compound, space group, case, theory, remark, result
Cu segregant at the coincidence interface between Rh(111) and β-Si₃N₄(0001), -, "one solute per 1.56 nm² of interface, lattice-matched at 25:3 surface cells with a 30° twist, mismatch strain of 2% and 2% taken up by Si₃N₄", PBEsol, "the same calculation in r2SCAN missed its lab check; an idealized interface, with no sites tried inside the Si3N4; the fracture surfaces are metastable; includes a transfer of charge that parted faces wouldn't have", "change in Griffith work of interfacial separation per solute atom (Rice-Wang, negative if embrittling), solute on the Si₃N₄ fracture surface 0.72 eV"
amorphous In-Ga oxide (In:Ga = 3:1), -, "In atom (neighbours O at 2.05, 2.08, 2.11, 2.12 and 2.24 Å; nearest metal Ga at 3.15 Å), defect-free, quenched sample 7", r2SCAN ΔSCF, not checked against measurements; a learned potential made the glass, In 3d XPS binding energy shift vs. the mean over In atoms in the defect-free film -0.18 eV
Pt(111)/w-AlN(0001)/Pt(111) capacitor in short circuit, -, "8 cation planes thick, fcc Pt strained to fit the film, single domain, with 1/3 F added for each outermost cation at its top interface, polarized toward the top interface", r2SCAN+rVV10, not checked against measurements; an electrode reconstructed; an electrode reconstructed in the reference capacitor, Δ(E_CBM − EF) at the top interface relative to the stoichiometric termination -0.62 eV
an extra Co atom in amorphous sp²-bonded BN, -, "charge -1, mean over cells' lowest sites", r²SCAN, the glass is a bond-switching model; the guest binds to a flaw of the glass in some cells, Bader charge on the Co atom 0.63 e; net magnetic moment (spin) 2 μ_B
InAlP2, P-4m2, "C on Al's site, in the growth that favours it most, with chemical potentials relative to the elements of 0 eV for C and -1.49 eV for Al", r2SCAN with HSE06 band edges, an unsure finite-size correction; not checked against measurements, E_form at the VBM (q = -3) 10.57 eV
gas-phase dissociative electron attachment e⁻ + YEt2(OH) → YEt2⁻ (rearranged) + OH, -, -, B2GP-PLYP-D3(BJ)//ωB97X-D3(BJ), not checked against measurements, thermochemical reaction threshold ΔE(0 K) 4.73 eV
silicon carbide (SiC), F4̄3m, "Si-site P at the Si core of the 90° Lomer dislocation, Burgers vector 1/2⟨110⟩, line along ⟨110⟩, glide plane (001), core structure: 5/7 ring, one defect per 12.3 Å of line", r²SCAN, this method missed its lab check in Si; the crystal between the cell's cores is strongly sheared, "dislocation binding energy for a Fermi level 0.34 eV above the valence band maximum, positive if attractive 0.84 eV; dislocation binding energy for a Fermi level 1.66 eV above the valence band maximum, positive if attractive 0.84 eV"
diamond-cubic Ge, Fd-3m, "Bi on Ge's site next to C on Ge's site, at the measured lattice, charge 0, spin 1/2, about C3v symmetry, nucleus: Ge with 4 Ge at 2.45 to 2.46 Å, 5.88 Å from the atom with the most spin, mean of 3 alike", HSE06, -, N↑ − N↓ in the atom's Voronoi cell 0.009 electrons; s-orbital spin population in the atom's PAW sphere 0.002 electrons; p-orbital spin population in the atom's PAW sphere 0.004 electrons
perovskite (CaTiO₃)_8 cell with Bi occupying 1 and Na occupying 1 of the Ca positions, -, "lowest-energy configuration found, zero stress, space group Pm, pseudocubic axes with a ≤ b ≤ c", LDA, the same calculation in PBEsol on the r2SCAN+rVV10 structure missed its lab check, optical dielectric constant along the a axis 6.55; ε∞ along b 6.52; high-frequency relative permittivity parallel to the c axis 6.46
In on Hf's site near the interface of amorphous HfO2 on amorphous In2O3, -, "0.4 Å into the amorphous HfO2 from interface 1, at a site bonded to 6 O", HSE06, one site in one model; a metastable level; involves a charge at which the stack's own anions bond to each other; this method missed its lab check, defect level (+1/0) above EV of a-In₂O₃ 1.87 eV; CTL (+1/0) depth below the a-In₂O₃ CBM 0.17 eV; defect level (+1/0) above EV of a-HfO₂ 2.16 eV; CTL (+1/0) depth below the a-HfO₂ CBM 3.39 eV
β-Si3N4(0001) with 6.0 NH2 and 6.0 NH per nm², -, "band of the wag of BH2 bonded to B and N (the lower in wavenumber of 2 such; 2 modes per cell) at the reacting site after the step N-H* + B2H6 → N-B2H5* + H2, 1.5 nm² cell", PBEsol, not checked against measurements; the product may have lower forms, "integrated IR absorption intensity per cell, polarised along the surface normal 0.8 km/mol"
diamond (110) (H-terminated apart from the reacting site), -, "reaction H(g) + NH2* → NH* + H2(g) (abstraction by a radical) at a surface C atom, H adsorbed on a neighbouring C atom, 1.07 nm² slab cell", transition-state theory on RPBE//r2SCAN+rVV10, r2SCAN+rVV10 missed its lab check on barriers, "common logarithm of the barrier-crossing frequency per free site, in s⁻¹, from the gas at 1 Torr and 700 °C 4.7; common logarithm of the barrier-crossing frequency per free site, in s⁻¹, from the gas at 1 Torr and 900 °C 4.7; common logarithm of the barrier-crossing frequency per free site, in s⁻¹, from the gas at 1 Torr and 1100 °C 4.7"